CoRu3Ti3W (P4mm, no. 99) by DFT-PBEsol -> elastic modulus C44 100.1 GPa, ν_VRH 0.326, aggregate compressional wave velocity V_P 5.888 km/s, transverse elastic wave velocity in the polycrystal 2.994 km/s, θ_D from the mean sound velocity 415.6 K
O2Si (P-3m1, no. 164) by PET-OMat-S+D3(BJ) (machine-learned potential) -> elastic modulus C44 8.95 GPa, ν_VRH 0.256 [measured: O2Si (amorphous): Poisson's ratio = 0.17 (glass)]
CoNi6Pd (P4/mmm, no. 123) by MACE-MPA-0 (machine-learned potential) -> elastic modulus C44 129.4 GPa, ν_VRH 0.306, aggregate compressional wave velocity V_P 5.931 km/s, transverse elastic wave velocity in the polycrystal 3.134 km/s, θ_D from the mean sound velocity 461.4 K
Cr4MoTa5 (P4/mmm, no. 123), on the lattice of Ta5W4Mo by PET-OMat-S (machine-learned potential) -> elastic modulus C44 27.09 GPa, ν_VRH 0.375, aggregate compressional wave velocity V_P 4.111 km/s, transverse elastic wave velocity in the polycrystal 1.839 km/s, θ_D from the mean sound velocity 240.1 K
Sc2RuAlO6 (R-3) by MACE-MPA-0 (machine-learned potential) -> elastic modulus C44 68.32 GPa, ν_VRH 0.320, aggregate compressional wave velocity V_P 7.142 km/s, transverse elastic wave velocity in the polycrystal 3.677 km/s, θ_D from the mean sound velocity 555.7 K
C2Ge3Pb (P3m1, no. 156) by PET-OMat-S (machine-learned potential) -> elastic modulus C44 44.64 GPa, ν_VRH 0.253, aggregate compressional wave velocity V_P 4.447 km/s, transverse elastic wave velocity in the polycrystal 2.558 km/s, θ_D from the mean sound velocity 320.4 K
FeNi2O6Rh (R3, no. 146), R3 order with 50% unlike pairs by SevenNet-0 (machine-learned potential) -> elastic modulus C44 55.31 GPa, maximum zone-centre vibrational frequency of the computational cell 523.0 cm-1, energy relative to the R3 ordering with 100% unlike pairs 5.934 meV/atom, ν_VRH 0.319, aggregate compressional wave velocity V_P 5.650 km/s, transverse elastic wave velocity in the polycrystal 2.915 km/s
SrCaPd8Sn4 (I422) by SevenNet-0 (machine-learned potential) -> elastic modulus C44 22.14 GPa, ν_VRH 0.424, aggregate compressional wave velocity V_P 3.917 km/s, transverse elastic wave velocity in the polycrystal 1.423 km/s, θ_D from the mean sound velocity 175.9 K
Si3Ge6C (R3m) by PET-OMAD-S (machine-learned potential) -> elastic modulus C44 40.51 GPa, ν_VRH 0.265, Vickers hardness (empirical model) 6.785 GPa, aggregate compressional wave velocity V_P 5.586 km/s, transverse elastic wave velocity in the polycrystal 3.157 km/s, θ_D from the mean sound velocity 387.8 K
HfMg3Zr2 (I4/mmm, no. 139) by PET-OMAD-S (machine-learned potential) -> elastic modulus C44 68.22 GPa, ν_VRH 0.310, aggregate compressional wave velocity V_P 4.412 km/s, transverse elastic wave velocity in the polycrystal 2.313 km/s, θ_D from the mean sound velocity 279.5 K
PPdSr (P6_3/mmc, no. 194) by MACE-MPA-0 (machine-learned potential) -> elastic modulus C44 27.45 GPa, ν_VRH 0.319, aggregate compressional wave velocity V_P 4.535 km/s, transverse elastic wave velocity in the polycrystal 2.337 km/s, θ_D from the mean sound velocity 277.2 K
Y2FeAl4Ge2 (I4/mmm) by SevenNet-0 (machine-learned potential) -> elastic modulus C44 24.13 GPa, ν_VRH 0.344, aggregate compressional wave velocity V_P 5.163 km/s, transverse elastic wave velocity in the polycrystal 2.517 km/s, θ_D from the mean sound velocity 316.5 K
Al3In4Sb7 (R3m, no. 160), R3m order with 29% unlike pairs by PET-OMat-S (machine-learned potential) -> elastic modulus C44 18.08 GPa, ν_VRH 0.286, Vickers hardness (empirical model) 3.110 GPa, aggregate compressional wave velocity V_P 3.746 km/s, transverse elastic wave velocity in the polycrystal 2.050 km/s, θ_D from the mean sound velocity 210.7 K
AuPd5Sn6 (P-3m1, no. 164) by PET-OMat-S (machine-learned potential) -> elastic modulus C44 46.12 GPa, ν_VRH 0.398, aggregate compressional wave velocity V_P 3.597 km/s, transverse elastic wave velocity in the polycrystal 1.484 km/s, θ_D from the mean sound velocity 180.7 K
LaPt2Ga (P63/mmc) by SevenNet-0 (machine-learned potential) -> elastic modulus C44 27.01 GPa, ν_VRH 0.378, aggregate compressional wave velocity V_P 3.259 km/s, transverse elastic wave velocity in the polycrystal 1.444 km/s, θ_D from the mean sound velocity 175.7 K
lonsdaleite (C) (P6_3/mmc, no. 194) by CHGNet 0.3.0 (machine-learned potential) -> elastic modulus C44 160.8 GPa, ν_VRH 0.253, Vickers hardness (empirical model) 30.64 GPa, aggregate compressional wave velocity V_P 13.27 km/s, transverse elastic wave velocity in the polycrystal 7.633 km/s, θ_D from the mean sound velocity 1411 K [measured: C (cubic, Fd-3m): transverse speed of sound = 12.31 km/s (298 K, quasi-isotropic); C (diamond): Debye temperature = 2230 K (low temperature limit); C (diamond, Fd-3m): Poisson's ratio = 0.07 (indenter), Knoop hardness = 7000 kgf/mm² (natural), longitudinal speed of sound = 18000 m/s]